trigonal ordered In$_{0.625}$Ga$_{0.375}$As in No. 156, As$_{Ga}$[0], pure-element reservoirs, 32-atom supercell by DFT (PBEsol) => defect formation energy 1.56 eV
rhombohedral C$_{5}$Si$_{2}$TiW$_{2}$ in No. 160, Ti$_{W}$[0] (site 2 of 2), pure-element reservoirs, 40-atom supercell by r²SCAN+D3(BJ)-ATM => defect formation energy -1.83 eV
Pt4Cu3Sn in I4/mmm, neutral N interstitial, 32-atom cell, from the pure elements by PET-OMat-S (machine-learned potential) => defect formation energy 3.02 eV
tetragonal intermetallic YPt$_{2}$Cu$_{2}$ in No. 139, Pt$_{Cu}$[0], pure-element reservoirs, 25-atom supercell by r²SCAN+SOC (remark: doubtful: it includes the strain energy of another functional's geometry) => defect formation energy -0.26 eV
trigonal indium bismuth selenide (In$_{2}$Bi$_{2}$Se$_{5}$) in No. 164, In$_{Se}$[0] (next to 3 Bi and 3 In), pure-element reservoirs, 36-atom supercell by optB88-vdW (remark: doubtful: it includes the strain energy of another functional's geometry) => defect formation energy 1.64 eV
trigonal O$_{6}$PoPtSr in No. 149, Po$_{i}$[0], pure-element reservoirs, 27-atom supercell by DFT (LDA) (remark: doubtful: it includes the strain energy of another functional's geometry) => defect formation energy 1.25 eV
trigonal thallium iridium chromium oxide (TlIrCrO$_{6}$) in No. 149, F$_{i}$[0], pure-element reservoirs, 27-atom supercell by DFT (LDA) (remark: doubtful: it includes the strain energy of another functional's geometry) => defect formation energy -0.13 eV
monoclinic intermetallic Ru$_{2}$RhCo$_{3}$Al$_{6}$ in No. 6, Al$_{Ru}$[0] (site 1 of 2), pure-element reservoirs, 36-atom supercell by DFT (PBEsol) => defect formation energy 1.25 eV
trigonal ordered Ta$_{0.5}$Nb$_{0.5}$WSe$_{4}$ in No. 156, Va$_{Se}$[0] (site 2 of 8), pure-element reservoirs, 36-atom supercell by rev-vdW-DF2 (remark: doubtful: it includes the strain energy of another functional's geometry) => defect formation energy 3.45 eV
orthorhombic barium magnesium phosphide (Ba$_{2}$MgP$_{2}$) in No. 72, Li$_{i}$[0], pure-element reservoirs, 30-atom supercell by r²SCAN+SOC (remark: doubtful: it includes the strain energy of another functional's geometry) => defect formation energy 0.64 eV
hexagonal CNTa$_{2}$ in No. 187, Va$_{C}$[0], pure-element reservoirs, 36-atom supercell by DFT (r2SCAN) => defect formation energy 2.01 eV
tetragonal platinum palladium nickel silicide (PtPdNi$_{2}$Si$_{2}$) in No. 99, Ni$_{Pt}$[0], pure-element reservoirs, 24-atom supercell by rVV10 (remark: doubtful: it includes the strain energy of another functional's geometry) => defect formation energy 0.42 eV
orthorhombic Al$_{3}$P$_{2}$Sb in No. 44, Sb$_{P}$[0], pure-element reservoirs, 54-atom supercell by DFT (r2SCAN) => defect formation energy 1.25 eV
trigonal ordered In$_{0.125}$Ga$_{0.25}$Al$_{0.625}$N in No. 156, Va$_{N}$[0] (site 7 of 8), pure-element reservoirs, 64-atom supercell by DFT (r2SCAN) => defect formation energy 5.05 eV
tetragonal CCeCr$_{2}$Si$_{2}$ in No. 123, Va$_{Cr}$[0], pure-element reservoirs, 24-atom supercell by DFT (r2SCAN) => defect formation energy 2.18 eV
Hg$_{2}$O$_{7}$Sb$_{2}$ pyrochlore, Hg$_{Sb}$[0], pure-element reservoirs, 44-atom supercell by DFT (LDA) (remark: doubtful: it includes the strain energy of another functional's geometry) => defect formation energy 6.47 eV
triclinic CSi$_{6}$Sn in No. 1, Va$_{C}$[0], pure-element reservoirs, 32-atom supercell by PET-OMat-S (machine-learned potential) => defect formation energy -0.45 eV
tetragonal ordered Hf$_{0.2}$Zr$_{0.8}$C in No. 139, C$_{i}$[0], pure-element reservoirs, 50-atom supercell by SOGGA (remark: doubtful: it includes the strain energy of another functional's geometry) => defect formation energy 3.45 eV
Y5Ni2Sn in Fmmm, neutral Y vacancy (14-fold site), 32-atom cell, from the pure elements by hybrid DFT (HSE06) (remark: doubtful: it includes the strain energy of another functional's geometry) => defect formation energy 1.14 eV
tetragonal zirconium lead oxide (Zr$_{6}$Pb$_{2}$O) in No. 128, O$_{i}$[0], pure-element reservoirs, 36-atom supercell by BEEF-vdW (remark: doubtful: it includes the strain energy of another functional's geometry) => defect formation energy -2.67 eV
BrH$_{3}$O, Va$_{O}$[0] in a sheet, pure-element reservoirs, 35-atom supercell by DFT (LDA) (remark: doubtful: it includes the strain energy of another functional's geometry) => defect formation energy 5.00 eV
Cd6SSe2Te3 in Pmm2, neutral S interstitial, 24-atom cell, from the pure elements by hybrid DFT (HSE06) => defect formation energy 0.86 eV
ScCuIn in P63/mmc, neutral Sc interstitial, 36-atom cell, from the pure elements by r²SCAN+SOC (remark: doubtful: it includes the strain energy of another functional's geometry) => defect formation energy 1.33 eV
tetragonal intermetallic MnPd$_{3}$Ga$_{2}$ in No. 123, Ga$_{Mn}$[0], pure-element reservoirs, 24-atom supercell by DFT (r2SCAN) => defect formation energy -0.17 eV